DFT results

HSEsol predicts that the (010) surface of LiMnF4 (P21/c) (9.3 Å film) has an ionization potential of 9.13 eV. HSE06 predicts that the (11-20) surface plane of lead metastannate (PbSnO3) (R-3c, No. 167) (11.6 Å thick film) has an ionization potential of 6.28 eV. r²SCAN+D3(BJ) gives a 2D form of TaWReS6 (Cm, No. 8) (3-layer-thick film) (remark: doubtful) an ionization potential of 5.30 eV. r²SCAN+D3(BJ) predicts that a 2D form of VPt2S3Se3 (Cm, No. 8) (layer number N = 1) (remark: doubtful) has an ionization potential of 5.46 eV. HSE06 predicts that the (0 1 0) surface plane of TlCNS (Pbcm, No. 57) (6.7 Å thick film) has an ionization potential of 6.42 eV. HSE06 predicts that the (0 1 0) surface plane of cadmium metastannate (CdSnO3) (P21/m, No. 11) (9.8 Å thick film) has an ionization potential of 6.84 eV. SOGGA predicts that the (10-10) surface of SrThCl6 (R-3) (5.9 Å film) has an ionization potential of 7.41 eV. r2SCAN predicts that the (110) surface of Ag2TeS (Cmc21) (4.1 Å film) has an ionization potential of 5.49 eV. HISS predicts that the (11-20) surface plane of MgTiN2 (R-3m, No. 166) (7.5 Å thick film) has an ionization potential of 4.95 eV. HSE06 predicts that neutral antisite titanium on the hafnium sublattice (Ti_Hf) (site 2 of 4) in a sheet of Hf4TiSSe9 (30-atom host supercell) has an ionization potential of 6.13 eV. PBEsol gives a film with its surfaces parallel to the (10-10) planes of MgSc2SnO6 (ca. 9 Å thick, in the ordered crystal's own setting, outermost Sc sites occupied by Al) an ionization potential of 5.91 eV. HSE06 gives the (11-20) surface plane of LiLa2TaO6 (R-3, No. 148) (11.3 Å thick film) (remark: doubtful: the cells may differ in a second way, such as a distortion that only some of them made, so their differences needn't come from the stated change) an ionization potential of 7.44 eV.